Calculated properties

Within DFT-PBEsol, the Pt-Ag-Cu compound PtAgCu2 [#99] (on the lattice of NiAgCu2) is found to have a mean distance to the nearest neighbour of 2.468 Å and a mean distance from the Pt site to its 12 nearest neighbours of 2.664 Å.

Within hybrid DFT (HSE06), sodium calcium hafnium telluride (Na2CaHfTe4) [#10] (-2.4% biaxial strain in the (001) plane, other dimensions held) is found to have a mean distance to the nearest neighbour of 2.989 Å, a shortest distance from Te to its first shell of neighbours of 2.879 Å and a longest distance from Te to its first shell of neighbours of 3.277 Å.